Calculated properties

amorphous Al₂O₃ with 7.2×10¹⁴ OH/cm², reaction Ru(tmm)(CO)3 → Ru(tmm)(CO)2* + CO (Ru(tmm)(CO)3 = tricarbonyl(trimethylenemethane)ruthenium) at a full inhibitor layer of aniline (bound by aniline + OH* → C6H6N* + H2O; 4.5 per nm²), less one molecule per cell,, surface cell area 1.11 nm², p = 10 Pa by transition-state theory on ωB97M-V//r2SCAN+rVV10 (remark: not checked against measurements; from a constrained structure, not a true saddle; one patch of a glass that a learned potential made; the final products' energy is unknown; the slab has a lower form; with estimated vibrations) -> log10 of the net rate per site in s⁻¹, ignoring competing reactions (150 °C) -35.4, log10 of the net rate per site in s⁻¹, ignoring competing reactions (250 °C) -28.7, log10 of the net rate per site in s⁻¹, ignoring competing reactions (350 °C) -24.1
bare Ru(0001) slab, reaction Hf(OtBu)4 → C16H35HfO4* + H* (by C-H scission; Hf(OtBu)4 = tetrakis(tert-butoxo)hafnium) at a full inhibitor layer of trimethoxy(propyl)silane (bound by Si(nPr)(OMe)3 → SiC6H15O3* + ½ H2; 1.9 per nm²), surface cell area 1.57 nm², p = 10 Pa by transition-state theory on rev-vdW-DF2//r2SCAN+rVV10 (remark: not checked against measurements; an unconfirmed saddle; assumes that the H is carried off; the inhibitors move aside, over an unknown barrier; with estimated vibrations) -> log10 of the net rate per site in s⁻¹, ignoring competing reactions (150 °C) -12.3, log10 of the net rate per site in s⁻¹, ignoring competing reactions (250 °C) -11.0, log10 of the net rate per site in s⁻¹, ignoring competing reactions (350 °C) -10.1
amorphous SiO2 with 4.1 OH per nm², reaction O-H* + GeCl4 → O-GeCl3* + HCl, 1.45 nm² cell, gas at 10 Pa by transition-state theory on HSE06-D3(BJ)//r2SCAN+rVV10 (remark: r2SCAN+rVV10 missed its lab check on sticking probabilities; a higher saddle may lie on the way; one patch of a glass that a learned potential made; the adsorbed and transition states count from slightly different forms of the surface; the slab has a lower form) -> log10 of the net rate per site in s⁻¹, ignoring competing reactions (150 °C) -5.1, log10 of the net rate per site in s⁻¹, ignoring competing reactions (250 °C) -4.2, log10 of the net rate per site in s⁻¹, ignoring competing reactions (350 °C) -3.6, log10 of the net rate per site in s⁻¹, ignoring competing reactions (450 °C) -3.1
H-terminated Ge(100)-(2×1), one H per surface dimer atom, reaction Ge-H* + Ge2H6 → Ge-GeH3* + GeH4, surface cell area 1.28 nm², p = 10 Pa by transition-state theory on rev-vdW-DF2//r2SCAN+rVV10 (remark: this method missed its lab check on sticking probabilities; a lower path may exist; with estimated vibrations) -> log10 of the net rate per site in s⁻¹, ignoring competing reactions (150 °C) -17.9, log10 of the net rate per site in s⁻¹, ignoring competing reactions (250 °C) -14.4, log10 of the net rate per site in s⁻¹, ignoring competing reactions (350 °C) -12.0, log10 of the net rate per site in s⁻¹, ignoring competing reactions (450 °C) -10.2
bare Mo(110) slab, reaction [C2H5O]* + Mo(PhEt)2 → [C2H5O]Mo(PhEt)* + PhEt (Mo(PhEt)2 = bis(ethylbenzene)molybdenum) at a full inhibitor layer of ethanol (bound by EtOH → C2H5O* + ½ H2; 5.9 per nm²), surface cell area 1.54 nm², p = 10 Pa by transition-state theory on rev-vdW-DF2//r2SCAN+rVV10 (remark: not checked against measurements; from a constrained structure, not a true saddle; the final products' energy is unknown; with estimated vibrations) -> log10 of the net rate per site in s⁻¹, ignoring competing reactions (150 °C) -44.9, log10 of the net rate per site in s⁻¹, ignoring competing reactions (250 °C) -36.8, log10 of the net rate per site in s⁻¹, ignoring competing reactions (350 °C) -31.2
amorphous HfO₂ with 6.7×10¹⁴ OH/cm², reaction [C6H6N]* + Ru(EtCp)2 → EtCp* + [C6H6N]Ru(EtCp) (Ru(EtCp)2 = bis(ethylcyclopentadienyl)ruthenium) at a full inhibitor layer of aniline (bound by aniline + OH* → C6H6N* + H2O; 4.2 per nm²), surface cell area 1.19 nm², p = 10 Pa by transition-state theory on r2SCAN+rVV10 (remark: not checked against measurements; from a constrained structure, not a true saddle; one patch of a glass that a learned potential made; the final products' energy is unknown; with estimated vibrations) -> log10 of the net rate per site in s⁻¹, ignoring competing reactions (150 °C) -61.9, log10 of the net rate per site in s⁻¹, ignoring competing reactions (250 °C) -50.4, log10 of the net rate per site in s⁻¹, ignoring competing reactions (350 °C) -42.6
bare NiSi(010) surface, indexed in Pnma with b as the shortest axis, reaction aniline → NHPh* + H* (by N-H scission), surface cell area 1.13 nm², p = 10 Pa by transition-state theory on r2SCAN+rVV10 (remark: this method missed its lab check on sticking probabilities; assumes that the H is carried off; the slab has a lower form) -> log10 of the net rate per site in s⁻¹, ignoring competing reactions (150 °C) 3.3, log10 of the net rate per site in s⁻¹, ignoring competing reactions (250 °C) 4.3, log10 of the net rate per site in s⁻¹, ignoring competing reactions (350 °C) 4.3, log10 of the net rate per site in s⁻¹, ignoring competing reactions (450 °C) 4.3
amorphous TiO2 with 4.1 OH per nm², reaction AcOH → OAc* + H* (by O-H scission; AcOH = acetic acid), 1.46 nm² cell, gas at 10 Pa by transition-state theory on r2SCAN+rVV10 (remark: this method missed its lab check on sticking probabilities; one patch of a glass that a learned potential made; the product can fall back, so it assumes a further step that takes 1 s; with estimated vibrations) -> log10 of the net rate per site in s⁻¹, ignoring competing reactions (150 °C) -0.7, log10 of the net rate per site in s⁻¹, ignoring competing reactions (250 °C) -2.2, log10 of the net rate per site in s⁻¹, ignoring competing reactions (350 °C) -4.2, log10 of the net rate per site in s⁻¹, ignoring competing reactions (450 °C) -5.6
a-Si₃N₄ with 4.3 NH₂/nm² and 4.3 NH/nm², reaction N-H* + HfCp(NMe2)3 → N-Hf(C5H5)(NMe2)2* + HNMe2 (HfCp(NMe2)3 = (cyclopentadienyl)tris(dimethylamido)hafnium) at a full inhibitor layer of butyltrihydroxysilane (bound by Si(nBu)(OH)3 + NH2* → SiC4H11O3* + NH3; 3.4 per nm²), surface cell area 1.16 nm², p = 10 Pa by transition-state theory on r2SCAN+rVV10 (remark: not checked against measurements; from a constrained structure, not a true saddle; its edge-sharing tetrahedra may be unusually reactive; one patch of a glass that a learned potential made; the final products' energy is unknown; the slab has a lower form; with estimated vibrations) -> log10 of the net rate per site in s⁻¹, ignoring competing reactions (150 °C) -77.9, log10 of the net rate per site in s⁻¹, ignoring competing reactions (250 °C) -63.8, log10 of the net rate per site in s⁻¹, ignoring competing reactions (350 °C) -54.2
bare C54-TiSi2(001), reaction [C6H6N]* + Ru(tmm)(CO)3 → [C6H6N]Ru(tmm)(CO)2* + CO (Ru(tmm)(CO)3 = tricarbonyl(trimethylenemethane)ruthenium) at a full inhibitor layer of aniline (bound by aniline → C6H6N* + H*; 4.5 per nm²), less one molecule per cell,, 1.57 nm² cell, gas at 10 Pa by transition-state theory on optB88-vdW//r2SCAN+rVV10 (remark: not checked against measurements; from a constrained structure, not a true saddle; the final products' energy is unknown; the slab has a lower form; with estimated vibrations) -> log10 of the net rate per site in s⁻¹, ignoring competing reactions (150 °C) -32.3, log10 of the net rate per site in s⁻¹, ignoring competing reactions (250 °C) -26.5, log10 of the net rate per site in s⁻¹, ignoring competing reactions (350 °C) -22.6
bare W(110) slab, reaction Mo(MeCp)(CO)2(NO) → Mo(MeCp)(CO)(NO)* + CO* (Mo(MeCp)(CO)2(NO) = dicarbonyl(methylcyclopentadienyl)(nitrosyl)molybdenum), surface cell area 1.13 nm², p = 10 Pa by transition-state theory on r2SCAN+rVV10 (remark: this method missed its lab check on sticking probabilities; the adsorbed molecule has a nearly broken bond; the product can fall back, so it assumes a further step that takes 1 s; with estimated vibrations) -> log10 of the net rate per site in s⁻¹, ignoring competing reactions (150 °C) 0.1, log10 of the net rate per site in s⁻¹, ignoring competing reactions (250 °C) 0.0, log10 of the net rate per site in s⁻¹, ignoring competing reactions (350 °C) 0.0, log10 of the net rate per site in s⁻¹, ignoring competing reactions (450 °C) -0.1
native oxide of tungsten, modeled as amorphous WO₃ with 4.1 OH per nm², reaction O-H* + SiMe2(NMe2)2 → O-SiMe2(NMe2)* + HNMe2 (with further changes of bonds; SiMe2(NMe2)2 = bis(dimethylamino)dimethylsilane), surface cell area 1.46 nm², p = 10 Pa by transition-state theory on r2SCAN+rVV10 (remark: this method missed its lab check on sticking probabilities; a lower path may exist; one patch of a glass that a learned potential made; other bonds change too; the saddle may be that of another motion) -> log10 of the net rate per site in s⁻¹, ignoring competing reactions (150 °C) 4.3, log10 of the net rate per site in s⁻¹, ignoring competing reactions (250 °C) 4.3, log10 of the net rate per site in s⁻¹, ignoring competing reactions (350 °C) 4.2, log10 of the net rate per site in s⁻¹, ignoring competing reactions (450 °C) 4.2
native copper oxide modeled as Cu₂O(100) with 5.6 bridging OH nm⁻², reaction [C4H9O3P]H* + Hf(NMe2)4 → [C4H9O3P]Hf(NMe2)3* + HNMe2 (Hf(NMe2)4 = tetrakis(dimethylamido)hafnium) at a full inhibitor layer of butylphosphonic acid (bound by BuPO3H2 + OH* → PC4H10O3* + H2O; 5.6 per nm²), less one molecule per cell,, surface cell area 1.43 nm², p = 10 Pa by transition-state theory on rev-vdW-DF2//r2SCAN+rVV10 (remark: not checked against measurements; a higher saddle may lie on the way; a surface atom is drawn up, over an unknown barrier; from a constrained structure, not a true saddle; includes a rearrangement of the surface; its electronic state is in doubt; other bonds change too; the reference layer relaxed to a lower form; the top may be a constrained point on the way into the layer; with estimated vibrations) -> log10 of the net rate per site in s⁻¹, ignoring competing reactions (150 °C) -28.5, log10 of the net rate per site in s⁻¹, ignoring competing reactions (250 °C) -24.1, log10 of the net rate per site in s⁻¹, ignoring competing reactions (350 °C) -21.1
pristine (100) surface of TiN, reaction [C4H9S]* + Mo(PhEt)2 → [C4H9S]Mo(PhEt)* + PhEt (Mo(PhEt)2 = bis(ethylbenzene)molybdenum) at a full inhibitor layer of butanethiol (bound by BuSH → C4H9S* + ½ H2; 5.6 per nm²), surface cell area 1.78 nm², p = 10 Pa by transition-state theory on rev-vdW-DF2//r2SCAN+rVV10 (remark: not checked against measurements; a structure isn't fully relaxed; from a constrained structure, not a true saddle; its electronic state is in doubt; the final products' energy is unknown; the reference layer relaxed to a lower form; with estimated vibrations) -> log10 of the net rate per site in s⁻¹, ignoring competing reactions (150 °C) -72.4, log10 of the net rate per site in s⁻¹, ignoring competing reactions (250 °C) -58.9, log10 of the net rate per site in s⁻¹, ignoring competing reactions (350 °C) -49.7
model of the native oxide film on cobalt, wurtzite CoO(0001) with bridging OH at a surface density of 5.7 nm⁻², reaction [C2H3O2]* + HfCl4 → Cl* + [C2H3O2]HfCl3* at a full inhibitor layer of acetic acid (bound by AcOH + OH* → C2H3O2* + H2O; 5.7 per nm²), less one molecule per cell,, surface cell area 1.40 nm², p = 10 Pa by transition-state theory on r2SCAN+rVV10 (remark: not checked against measurements; from a constrained structure, not a true saddle; other bonds change too; the constraint may raise the top; the product can fall back, so it assumes a further step that takes 1 s; with estimated vibrations) -> log10 of the net rate per site in s⁻¹, ignoring competing reactions (150 °C) -5.6, log10 of the net rate per site in s⁻¹, ignoring competing reactions (250 °C) -2.1, log10 of the net rate per site in s⁻¹, ignoring competing reactions (350 °C) -0.9
amorphous Si2N2O with 1.7 NH2, 3.4 OH and 3.4 NH per nm², reaction O-H* + PH3 → O-PH2* + H2, 1.18 nm² cell, gas at 10 Pa by transition-state theory on rev-vdW-DF2//r2SCAN+rVV10 (remark: this method missed its lab check on sticking probabilities; its edge-sharing tetrahedra may be unusually reactive; one patch of a glass that a learned potential made; the slab has a lower form; with estimated vibrations) -> log10 of the net rate per site in s⁻¹, ignoring competing reactions (150 °C) -26.2, log10 of the net rate per site in s⁻¹, ignoring competing reactions (250 °C) -21.0, log10 of the net rate per site in s⁻¹, ignoring competing reactions (350 °C) -17.4, log10 of the net rate per site in s⁻¹, ignoring competing reactions (450 °C) -14.8